Crystal & Symmetry & System & Theory & Result \\
\hline
rutile-type iridium(IV) oxide & - & substitutional Cr impurity at the Ir site, on 1 of 8 sublattice sites & r²SCAN & lattice constant a 4.503 Å; cell length c 3.151 Å; avg. dopant–NN distance (6 neighbors) 1.957 Å; relative change in volume per atom -1.062 % \\
Ag$_{3}$SSe$_{3}$Ta & R3m, No. 160 & substitutional Mg impurity at the Ag site, on 1 of 12 sublattice sites & HSE & lattice constant a 8.802 Å; cell length c 11.09 Å; avg. dopant–NN distance (4 neighbors) 2.549 Å; relative change in volume per atom 0.469 % \\